According to r2SCAN, Dy4Cu3Ga (Im-3m) has a bulk modulus K of 76 GPa.
According to r2SCAN, In2SnTe (I-42d) has a bulk modulus K of 36 GPa.
According to r2SCAN, Y3Pd2Au3 (P-62m) has a bulk modulus K of 99 GPa.
In the lab, Al2SiO5 (P-1) shows a bulk modulus of 193 GPa (kyanite, K' = 4). At the r2SCAN level, kyanite (Al2SiO5) (P-1) shows a bulk modulus K of 192 GPa.
According to r2SCAN, MgIr2Al (Fm-3m) has a bulk modulus K of 209 GPa.
At the r2SCAN level, TiIr (Cmmm) shows a bulk modulus K of 242 GPa.
At the r2SCAN level, Nd3Pd5Sn5 (C2/m) shows a bulk modulus K of 97 GPa.
At the r2SCAN+rVV10 level, Na3Au3Bi2 (R-3m) shows a bulk modulus K of 35 GPa.
At the r2SCAN level, CuPtAsSe2 (Cmc21) shows a bulk modulus K of 106 GPa.
At the r2SCAN level, RaNb2O6 (P21/c) shows a bulk modulus K of 101 GPa.
According to r2SCAN, Nb2Co3Si Laves phase has a bulk modulus K of 210 GPa.
According to r2SCAN, half-Heusler DyPtBi has a bulk modulus K of 100 GPa.